Crystal; Symmetry; System; Method; Remark; Result; measured
cubic K2SnCl6; Fm-3m; -; HSE06@PBE; -; computed E_gap 3.73 eV; -
delta-TiN; -; -; PBE; -; "single-crystal elastic constant C44 164.5 GPa; ν_VRH 0.226; vL (polycrystal) 9.931 km/s; polycrystalline transverse sound velocity 5.912 km/s; elastic-constant Debye temperature TD 916.4 K"; C44 163 GPa (cubic), Poisson's ratio 0.19 (cubic), longitudinal speed of sound 9.4 km/s (Brillouin scattering), transverse speed of sound 5.72 km/s (Brillouin scattering), Debye temperature 636 K (rock-salt (B1))
orthorhombic HfTi2VO8; Cmmm; -; PBEsol; doubtful; "DOS within ~0.4 eV of EF 0.275 states/eV per atom; spin polarization near the Fermi level 90.32 %"; -
NaLiNb2Se6; R3; -; PBEsol; -; E_f -0.76 eV atom⁻¹; -
monoclinic CoPdNi2Ge4; Pm; -; MACE-MPA-0 (machine-learned potential); -; "shear modulus (VRH average) 53.09 GPa; polycrystalline Young's modulus (Hill) 139.6 GPa; ν_VRH 0.315; vL (polycrystal) 4.851 km/s; polycrystalline transverse sound velocity 2.522 km/s; elastic-constant Debye temperature TD 346.5 K"; -
tetragonal HfZrO4; I4_1/a; -; PET-OMAD-S (machine-learned potential); -; V/N 11.0 Å³/atom; -
rhombohedral NaY2FeO6; R-3; uniaxial [0001] strain of +3%; LDA; -; computed E_gap 0.82 eV; -
orthorhombic AsNbO4; Pmn2_1; uniaxial [001] strain of +1.2%; PBE+D3(BJ); -; V/N 15.0 Å³/atom; -
monoclinic Ga5P2As2Sb; Cm; (001) in-plane biaxial strain of -4.5%, no out-of-plane cell relaxation; PBE; -; computed direct gap Eg,dir 0.911 eV; -
cubic Sn4Ge3C; P-43m; -; revTPSS; -; computed E_gap 0.00 eV; -
trigonal W2Mo2SeTe7; P3m1; -2% (0001) biaxial strain; rev-vdW-DF2; -; "unit-cell edge length a 3.446 Å; c lattice constant 28.27 Å; ρ 8.748 g/cm^3; mean nearest-neighbour distance 2.699 Å; shortest bond length from W to its first coordination sphere 2.565 Å; longest W–X distance (X = first-shell neighbor) 2.736 Å"; -
rhombohedral ZrRuN2; R-3m; uniaxial [11-20] strain of +3%; PBEsol; -; "energy difference ΔE with respect to the unstrained lattice 13.48 meV per atom; stress along the uniaxial loading direction (positive for tension) 14.02 GPa"; -